Within DFT (PBEsol), the (010) Zr4Zn2S surface (space group C2/m) (slab thickness = 9.4 Å) is found to have a near-Fermi-level density of states (DOS, window half-width ≈ 0.2 eV) of 1.064 states/eV per atom.
the (010) HfPdSi2 surface (space group Pmc21) (slab thickness = 13.9 Å) was studied in DFT (LDA), where its near-Fermi-level density of states (DOS, window half-width ≈ 0.2 eV) equals 0.625 states/eV per atom.
the (0001) PtPd3Bi8 surface (space group R-3) (slab thickness = 7.8 Å) was studied in DFT (PBEsol) (remark: doubtful), where its near-Fermi-level density of states (DOS, window half-width ≈ 0.2 eV) equals 0.415 states/eV per atom.
The (100) surface of TiNi3Al4 (space group I4/mmm) (7.7 Å film) was studied in hybrid DFT (HSE06), where its near-Fermi-level density of states (DOS, window half-width ≈ 0.2 eV) equals 0.376 states/eV per atom, its spin polarisation near the Fermi level equals -6.36 % and its maximum site-projected spin moment equals 1.452 Bohr magnetons.
the (11-20) Pt2CuZn surface (space group R-3m) (slab thickness = 6.9 Å) was studied in DFT (r2SCAN), where its near-Fermi-level density of states (DOS, window half-width ≈ 0.2 eV) equals 0.630 states/eV per atom.
Within DFT (PBEsol), the (100) U2TlSe6 surface (space group Immm) (slab thickness = 3.9 Å) is found to have a near-Fermi-level density of states (DOS, window half-width ≈ 0.2 eV) of 1.175 states/eV per atom, a spin polarisation near the Fermi level of 82.83 % and a maximum site-projected spin moment of 1.911 Bohr magnetons.
EuNiSi2 (space group Cmcm) was studied in DFT (PBEsol) (remark: not the ground state), where its near-Fermi-level density of states (DOS, window half-width ≈ 0.2 eV) equals 1.486 states/eV per atom, its spin polarisation near the Fermi level equals 72.11 % and its maximum site-projected spin moment equals 6.582 Bohr magnetons.
Within TASK, TiPt2Cu (space group I4/mmm) is found to have a near-Fermi-level density of states (DOS, window half-width ≈ 0.2 eV) of 0.404 states/eV per atom and a Fermi-surface average of vF of 5.285 10⁵ m/s.
Within DFT (PBEsol), a (0001) film of Mg4IrCu2 (about 14 Å thick (on the ordered crystal's own axes), with Al for the outermost Mg) is found to have a near-Fermi-level density of states (DOS, window half-width ≈ 0.2 eV) of 0.462 states/eV per atom.
A (001)-oriented film of Au4Ag3In2 (film thickness ~8 Å, plane indexed on the ordered lattice) was studied in DFT (PBEsol) (remark: doubtful), where its near-Fermi-level density of states (DOS, window half-width ≈ 0.2 eV) equals 0.386 states/eV per atom.
The (101) surface of UBi2 (space group P4/nmm) (7.9 Å film) was studied in DFT (PBEsol) (remark: not the ground state; doubtful), where its near-Fermi-level density of states (DOS, window half-width ≈ 0.2 eV) equals 2.730 states/eV per atom, its spin polarisation near the Fermi level equals 7.69 % and its maximum site-projected spin moment equals 2.375 Bohr magnetons.
the (11-20) TaCu2 surface (space group P6/mmm) (slab thickness = 8.4 Å) was studied in rev-vdW-DF2, where its near-Fermi-level density of states (DOS, window half-width ≈ 0.2 eV) equals 0.873 states/eV per atom.
Within DFT (r2SCAN), the (110) Ca2PdIn surface (space group P4/mmm) (slab thickness = 7.4 Å) is found to have a near-Fermi-level density of states (DOS, window half-width ≈ 0.2 eV) of 0.700 states/eV per atom.
the (010) ZrPd2Si2 surface (space group Cmc21) (slab thickness = 22.4 Å) was studied in hybrid DFT (HSE06), where its near-Fermi-level density of states (DOS, window half-width ≈ 0.2 eV) equals 0.323 states/eV per atom.
the (100) CaIn3Bi2 surface (space group C2/c) (slab thickness = 10.6 Å) was studied in DFT (r2SCAN) (remark: doubtful), where its near-Fermi-level density of states (DOS, window half-width ≈ 0.2 eV) equals 0.405 states/eV per atom.
The (11-20) surface of Hf6SnC (space group R-3) (12.7 Å film) was studied in MS0, where its near-Fermi-level density of states (DOS, window half-width ≈ 0.2 eV) equals 0.854 states/eV per atom.
Within DFT (LDA), the (100) surface of Ni2Si (space group P4/nmm) (8.5 Å film) is found to have a near-Fermi-level density of states (DOS, window half-width ≈ 0.2 eV) of 0.386 states/eV per atom.
Within r2SCAN+SOC, the (110) Ti3TaIn2 surface (space group P4/mmm) (slab thickness = 7.0 Å) is found to have a near-Fermi-level density of states (DOS, window half-width ≈ 0.2 eV) of 1.280 states/eV per atom.
Within hybrid DFT (HSE06), the (11-20) Hf3O surface (space group P6322) (slab thickness = 13.8 Å) is found to have a near-Fermi-level density of states (DOS, window half-width ≈ 0.2 eV) of 0.462 states/eV per atom.
A (101)-oriented film of Sc2Sb (ca. 7 Å thick) was studied in DFT (PBEsol), where its near-Fermi-level density of states (DOS, window half-width ≈ 0.2 eV) equals 1.308 states/eV per atom.
The (10-11) surface of Ag2Cu5 (space group R-3m) (11.5 Å film) was studied in vdW-DF-cx, where its near-Fermi-level density of states (DOS, window half-width ≈ 0.2 eV) equals 0.299 states/eV per atom.
A sheet of Ni2PTe2 (space group P63/mmc) (3 layers) was studied in DFT (LDA), where its near-Fermi-level density of states (DOS, window half-width ≈ 0.2 eV) equals 0.554 states/eV per atom.
Within DFT (r2SCAN), the (100) Y3Fe2B2N3 surface (space group I4/mmm) (slab thickness = 5.1 Å) is found to have a near-Fermi-level density of states (DOS, window half-width ≈ 0.2 eV) of 0.381 states/eV per atom, a spin polarisation near the Fermi level of -31.30 % and a maximum site-projected spin moment of 2.617 Bohr magnetons.
Within r2SCAN+SOC, the (010) Sc4HfN5 surface (space group Immm) (slab thickness = 8.9 Å) is found to have a near-Fermi-level density of states (DOS, window half-width ≈ 0.2 eV) of 0.143 states/eV per atom.